Computed values

Calculations on Be2ZnCdO4 (Pm) (-1.5% uniaxial strain along [100], other dimensions held) with PBEsol yield a CBM effective mass of 0.32 m_e.
Calculations on VW2MoSi8 (P4/mmm, No. 123) with PET-OMat-S (machine-learned potential) (remark: without LO-TO splitting) yield a highest phonon wavenumber at q = 0 (without LO–TO splitting) of 421 cm^-1.